Compound, Symmetry, Case, Functional, E_form [eV]
MgSiO3 (magnesium metasilicate), C2/m, "neutral O vacancy (V_O) (next to 3 Si), 30-site supercell, all Δμ = 0 relative to the elemental phases", PBEsol, 6.40
BiSbSeTe2, Cm, "neutral Se vacancy (V_Se) (6-fold site), 30-site supercell, all Δμ = 0 relative to the elemental phases", PET-OMat-S+D3(BJ) (machine-learned potential), 2.23